Simulation summary

Formula & Space group & Case & Functional & Remark & Surface energy per unit area [J/m²] \\
\hline
FrSeO$_2$F & P2$_1$/m, no. 11 & (010) face, 16.5 Å film & rev-vdW-DF2 & doubtful: it includes the strain energy of another functional's geometry & 0.23 \\
NaBeP & P6$_3$/mmc, no. 194 & (11$\bar{2}$0) face, 3.7 Å film & HSE06 hybrid DFT & - & 0.85 \\
RuPd$_2$NiGe$_2$ & P4$_2$/nmc, no. 137 & (001) face, 19.1 Å film & r2SCAN meta-GGA & - & 1.32 \\
LaNiGe & P63/mmc & (11-20) surface, 4.1 Å film & HSE06 hybrid DFT & doubtful: it includes the strain energy of another functional's geometry & 1.31 \\
Hg2SeTe & I-42d & (110) surface, 6.7 Å film & WC & doubtful: it includes the strain energy of another functional's geometry & 0.26 \\
TlGeSbBr$_6$ & P312, no. 149 & (11$\bar{2}$0) face, 7.1 Å film & GGA-PBEsol & - & 0.12 \\
V4NiGa & Cmmm & (010) surface, 12.4 Å film & r2SCAN+SOC & doubtful: it includes the strain energy of another functional's geometry & 3.51 \\
Ba$_5$Sr$_2$ & R$\bar{3}$m, no. 166 & (11$\bar{2}$0) face, 6.8 Å film & r2SCAN+D4 & - & 0.36 \\
NiTi & Pnma, no. 62 & (100) face, 10.2 Å film & PET-OMat-S (machine-learned potential) & - & 2.11 \\
CoNiCu$_2$ & P3m1, no. 156 & (11$\bar{2}$0) face, 7.4 Å film & GGA-PBEsol & - & 2.36 \\
ScHf4Zn5 & P4/mmm & (110) surface, 4.6 Å film & r2SCAN+SOC & doubtful: it includes the strain energy of another functional's geometry & 1.83 \\
Au3In & Pmmn & (001) surface, 20.5 Å film & optB88-vdW & doubtful: it includes the strain energy of another functional's geometry & 0.74 \\
RhTeS$_2$ & R$\bar{3}$m, no. 166 & (10$\bar{1}$0) face, 10.2 Å film & HSE06 hybrid DFT & doubtful: it includes the strain energy of another functional's geometry & 0.75 \\
ordered InAs$_{0.5}$Sb$_{0.5}$ & I$\bar{4}$2d, no. 122 & (110) face, 6.7 Å film & MS-B86bl & doubtful: it includes the strain energy of another functional's geometry & 0.41 \\
SrAgIn & P$\bar{6}$2m, no. 189 & (10$\bar{1}$0) face, 13.5 Å film & r2SCAN meta-GGA & - & 0.72 \\
ScCuOS & R$\bar{3}$m, no. 166 & (11$\bar{2}$0) face, 7.2 Å film & MACE-MPA-0+D3(BJ) (machine-learned potential) & - & 1.21 \\